1. HfO2 in Pca21, C on O's site next to Si on Hf's site, charge +1, spin 1/2, on the O site with 4 Hf at a mean 2.18 Å, about C1 symmetry, nucleus: O with 1 C at 1.43 Å and 3 Hf at 2.13 to 2.36 Å, 1.43 Å from the atom with the most spin: r2SCAN on HSE06 geometries (remark: the electron may be partly the host's own) ¹⁷O NQCC -7.43 MHz, net unpaired spin inside the atomic Voronoi polyhedron 0.088 electrons
2. HfSiO4 in I41/amd, Sc on Hf's site, charge 0, spin 1/2, about C1 symmetry, nucleus: O with 1 Si at 1.63 Å, 1 Sc at 2.17 Å and 1 Hf at 2.20 Å, 2.62 Å from the atom with the most spin: PBEsol on HSE06 geometries (remark: a lower, rearranged state exists; the sign means little, as η is near 1) ¹⁷O NQCC 2.79 MHz
3. HfZrO4 in Pc, N on O's site next to Si on Hf's site, polar orthorhombic phase, Hf and Zr in alternate (001) planes, charge 0, spin 1/2, on the O site with 2 Hf and 1 Zr at a mean 2.11 Å, about C1 symmetry, nucleus: O with 2 Zr at 2.01 to 2.15 Å and 1 Hf at 2.17 Å, 2.91 Å from the atom with the most spin: DD-PBE0 on HSE06 geometries (remark: this charge is never the stable one; the sign means little, as η is near 1) ¹⁷O NQCC 1.68 MHz
4. α-Al2O3, substitutional zinc on the aluminum site neighboring a missing aluminum atom (ZnAl–VAl), charge -2, spin 1, about C1 symmetry, nucleus: O with 2 Al at 1.85 to 1.90 Å and 1 Zn at 2.12 Å, 3.25 Å from the atom with the most spin: r2SCAN on HSE06 geometries ¹⁷O NQCC -12.1 MHz, net unpaired spin inside the atomic Voronoi polyhedron 0.688 electrons
5. ZB InP, substitutional oxygen on the phosphorus site neighboring substitutional silicon on the indium site (OP–SiIn), charge +1, spin 1/2, about Cs symmetry, nucleus: O with 1 Si at 1.62 Å and 1 In at 2.27 Å, part of the defect, 3.2 Å from the atom with the most spin: r2SCAN on HSE06 geometries (remark: this charge is never the stable one) ¹⁷O NQCC -4.53 MHz, net unpaired spin inside the atomic Voronoi polyhedron 0.082 electrons
6. monoclinic ZrO2 in P21/c, Sr on Zr's site next to a vacancy of O, charge +1, spin 1/2, on the O site with 3 Zr at a mean 2.09 Å, about C1 symmetry, nucleus: O with 3 Zr at 2.17 to 2.34 Å and 1 O at 2.24 Å, with the most spin: r2SCAN on HSE06 geometries (remark: this charge is never the stable one) ¹⁷O NQCC -11.6 MHz, net unpaired spin inside the atomic Voronoi polyhedron 0.670 electrons
7. ZrSiO4 in I4_1/amd, substitutional nitrogen on the oxygen site neighboring a missing oxygen atom (NO–VO), charge 0, spin 1/2, about Cs symmetry, nucleus: O with 1 Si at 1.63 Å and 2 Zr at 2.13 to 2.26 Å, 1.63 Å from the atom with the most spin, mean of 2 alike: r2SCAN on HSE06 geometries (remark: this charge is never the stable one) ¹⁷O NQCC -2.69 MHz, net unpaired spin inside the atomic Voronoi polyhedron 0.042 electrons
8. cubic Y2O3 in Ia-3, substitutional cobalt on the yttrium site (CoY), charge +2, spin 3, on the Y site with 6 O at a mean 2.28 Å, about C1 symmetry, nucleus: O with 1 Co at 1.84 Å and 3 Y at 2.45 to 2.64 Å, 1.84 Å from the atom with the most spin: r2SCAN on HSE06 geometries (remark: a lower, rearranged state exists) ¹⁷O NQCC -2.38 MHz, net unpaired spin inside the atomic Voronoi polyhedron 0.519 electrons
9. rutile GeO2 in P42/mnm, Os on Ge's site, charge +1, spin 3/2, about D2h symmetry, nucleus: O with 3 Ge at 1.88 to 1.90 Å, 3.92 Å from the atom with the most spin, mean of 8 alike: r2SCAN on HSE06 geometries (remark: the ground state is unsure) ¹⁷O NQCC 7.82 MHz, net unpaired spin inside the atomic Voronoi polyhedron 0.004 electrons
10. tetragonal SrTiO3, substitutional chromium on the titanium site (CrTi), charge 0, spin 1, about C1 symmetry, nucleus: O with 1 Cr at 1.81 Å, 1 Ti at 2.12 Å and 2 Sr at 2.63 to 2.67 Å, 1.81 Å from the atom with the most spin: PBEsol on HSE06 geometries (remark: some of the distortion may be the host's own; the sign means little, as η is near 1) ¹⁷O NQCC 2.78 MHz
11. alpha-quartz SiO2 in P3_221, substitutional zirconium on the silicon site neighboring an interstitial sodium atom (Zr_Si–Na_i), charge 0, spin 1/2, about C1 symmetry, nucleus: O with 1 Si at 1.59 Å, 1 Zr at 2.06 Å and 1 Na at 2.25 Å, 2.06 Å from the atom with the most spin: r2SCAN on HSE06 geometries (remark: this charge is never the stable one) ¹⁷O NQCC -2.68 MHz, net unpaired spin inside the atomic Voronoi polyhedron 0.054 electrons
12. c-In2O3, substitutional carbon on the oxygen site neighboring substitutional fluorine on the oxygen site (CO–FO), charge 0, spin 1/2, about C1 symmetry, nucleus: O with 4 In at 2.13 to 2.22 Å, 3.42 Å from the atom with the most spin: r2SCAN on HSE06 geometries (remark: this charge is never the stable one) ¹⁷O NQCC 1.34 MHz, net unpaired spin inside the atomic Voronoi polyhedron 0.032 electrons